Compound & Symmetry & Case & Method & Remark & Result \\
\hline
HfZrO4 & Pc & Mg on Hf's site next to N on O's site, polar orthorhombic phase, Hf and Zr in alternate (001) planes, charge +3, at a 3-fold site of O, C1 symmetry, local vibrational mode: the 2nd highest of 3, an asymmetric O-N-O stretch & r2SCAN meta-GGA & its lab check passed, but had no case like this & isotopic shift in harmonic frequency on replacing the defect's ¹⁴N with ¹⁵N -26.1 cm-1 \\
Ge & - & Sb–B defect pair (SbGe–BGe), at the measured lattice, charge 0, C3v symmetry, local vibrational mode: the 2nd highest of 2, mainly a stretch of Sb-B & r2SCAN meta-GGA & - & Δω_harm (¹¹B→¹⁰B at defect B) 22.8 cm-1 \\
2H-MoS₂ & P6₃/mmc, no. 194 & P–N defect pair (PS–NS), 2H polytype, at the measured lattice, charge 0, C3v symmetry, local vibrational mode: the highest of 2, 2-fold degenerate & r2SCAN meta-GGA & the structure may be metastable in r2SCAN & isotopic shift in harmonic frequency on replacing the defect's ¹⁴N with ¹⁵N -19.8 cm-1 \\